compound  symmetry  theory  result  measured
Nb2O7Tl2  I212121  SCAN  mass density 7.75 g/cm3  -
AlC2W  P63/mmc  r²SCAN  mass density 9.91 g/cm3; energy relative to competing phases 279 meV per atom; cohesive energy (E_coh) 6.60 eV/atom; electronic DOS g(EF) 0.64 per eV per atom  -
thulium sesquioxide (Tm2O3)  R-3c  HSE  mass density 9.35 g/cm3; energy relative to competing phases 51 meV per atom  Tm2O3 (Ia-3): density 8.9 g/cm³
Al5Si3  Imma  r²SCAN  mass density 2.59 g/cm3; energy relative to competing phases 59 meV per atom; cohesive energy (E_coh) 3.94 eV/atom; electronic DOS g(EF) 0.25 per eV per atom  -
gallium monosulfide (GaS)  Pnma  r²SCAN  mass density 3.73 g/cm3; energy relative to competing phases 28 meV per atom; cohesive energy (E_coh) 3.65 eV/atom  GaS (P63/mmc): density 3.86 g/cm³ (298 K)
cubic columbium carbide  -  r²SCAN  mass density 7.74 g/cm3; energy relative to competing phases 7 meV per atom; cohesive energy (E_coh) 7.66 eV/atom; electronic DOS g(EF) 0.35 per eV per atom  density 7.8 g/cm³ (fcc, pyrolytic deposit), cohesive energy 1570 kJ/mol, or 8.136 eV per atom (B1)
Nb6O14TiV4  C2/c  r²SCAN+U  mass density 6.14 g/cm3; energy relative to competing phases 33 meV per atom  -
BeCu2Se4Si  Pc  r²SCAN  mass density 5.06 g/cm3; energy relative to competing phases 8 meV per atom; cohesive energy (E_coh) 3.80 eV/atom  -
RbLi2I2Br  Imm2  r²SCAN+rVV10  mass density 3.44 g/cm3; cohesive energy (E_coh) 2.99 eV/atom  -
AgAuMgSiTe4  I-4  r²SCAN+rVV10  mass density 5.92 g/cm3; energy relative to competing phases 61 meV per atom; cohesive energy (E_coh) 3.22 eV/atom  -
La3O12TaV2  C2/c  r²SCAN  mass density 5.99 g/cm3; energy relative to competing phases 24 meV per atom; cohesive energy (E_coh) 6.85 eV/atom  -
FeMn3O4  C2/m  r²SCAN+U  mass density 5.47 g/cm3; energy relative to competing phases 14 meV per atom  -
B4ScV  P6/mmm  r²SCAN  mass density 4.39 g/cm3; energy relative to competing phases -32 meV per atom; cohesive energy (E_coh) 6.46 eV/atom; electronic DOS g(EF) 0.21 per eV per atom  -
AcNb2O6  P4/mmm  r²SCAN  mass density 6.57 g/cm3; energy relative to competing phases 22 meV per atom; cohesive energy (E_coh) 6.89 eV/atom; electronic DOS g(EF) 0.28 per eV per atom  -
HfSe2Zr  P-6m2  r²SCAN+rVV10  mass density 8.96 g/cm3; cohesive energy (E_coh) 5.72 eV/atom; electronic DOS g(EF) 0.173 per eV per atom  -
BaRbSb  Pnma  r²SCAN  mass density 4.15 g/cm3; energy relative to competing phases 6 meV per atom; cohesive energy (E_coh) 2.77 eV/atom  -